Simulation summary

non-crystalline InGaZnO4 formed by cooling at 270 kelvin per picosecond, Ga atom (neighbours O at 1.79, 1.85 and 1.88 Å; H at 1.58 Å; nearest metal Zn at 2.93 Å; 1.58 Å from the defect) at an O vacancy holding one H (charge -1; as H on metal; the missing O was bonded to 2 In and 2 Ga; nearest metals Ga at 2.1 Å, In at 2.4 Å, Ga at 2.4 Å, In at 2.8 Å and In at 3.2 Å) by LAK ΔSCF on r2SCAN geometries (remark: not checked against measurements; a learned potential made the glass; it may ionize in a larger cell; metals trap two of the electrons, and in HSE06 such forms are almost never as stable as charge +1; includes a lasting rearrangement of the glass; without the cell's charged background, about 0.2 eV higher per unit of positive charge) => ΔEB(Ga 2p) with respect to the pristine-film Ga average -0.83 eV